First-principles data

Crystal	Symmetry	System	Functional	Remark	Result
monoclinic MnFe3Ga2	C2/c	-	r2SCAN+DMFT at 600 K with a fixed double counting, paramagnetic, with an assumed rate for phonons	-	DMFT resistivity at 600 K 141 micro-ohm cm; Seebeck coefficient S at T = 600 K from dynamical mean-field theory -2.4 μV/K
tetragonal RbLa2Mn2O7	I4/mmm	-	PBEsol+DMFT at 600 K, paramagnetic, with an assumed rate for phonons	-	DMFT resistivity at 600 K 786 micro-ohm cm; Seebeck coefficient S at T = 600 K from dynamical mean-field theory -14.5 μV/K
orthorhombic DyFe2Co2B	Cmm2	-	r2SCAN+DMFT at 600 K with a fixed double counting, paramagnetic, with an assumed rate for phonons	-	DMFT resistivity at 600 K 136 micro-ohm cm; thermopower S (DMFT, PM phase, 600 K) -2 μV/K
orthorhombic Mn3Pd5	Cmmm	-	r2SCAN+DMFT at 600 K with a fixed double counting, paramagnetic, with an assumed rate for phonons	-	DMFT resistivity at 600 K 91 micro-ohm cm; Seebeck coefficient S at T = 600 K from dynamical mean-field theory 30.2 μV/K
MoFe2 Laves phase	P6_3/mmc	-	r2SCAN+DMFT at 600 K with a fixed double counting, paramagnetic, with an assumed rate for phonons	-	DMFT resistivity at 600 K 59.4 micro-ohm cm
ZrFe3Si2	P6/mmm	double counting: fixed, bands: r2scan, kelvin: 600	r2SCAN+DMFT at 600 K with a fixed double counting, paramagnetic, with an assumed rate for phonons	-	DMFT resistivity at 600 K 80 micro-ohm cm
cubic SrVO3	Pm-3m	-	r2SCAN+DMFT at 600 K, paramagnetic, with an assumed rate for phonons	with mostly assumed scattering	DMFT resistivity at 600 K 66 micro-ohm cm
Fe2CoAl	F-43m	double counting: fixed, bands: r2scan, kelvin: 600	r2SCAN+DMFT at 600 K with a fixed double counting, paramagnetic, with an assumed rate for phonons	-	DMFT resistivity at 600 K 201.8 micro-ohm cm; thermopower S (DMFT, PM phase, 600 K) -17 μV/K